First-principles data

TbMn2B2 [I4/mmm] by MACE-MPA-0 (machine-learned potential) (remark: not the ground state) => elastic stiffness coefficient c44 93.68 GPa, ν (Hill average) 0.227
TiNb2Mo3 [P4/mmm] by PET-OMAD-S (machine-learned potential) => elastic stiffness coefficient c44 24.91 GPa, ν (Hill average) 0.401, longitudinal wave velocity of the polycrystalline aggregate 5.125 km s⁻¹, isotropic aggregate V_S 2.084 km s⁻¹, Θ_D (elastic) 278.9 K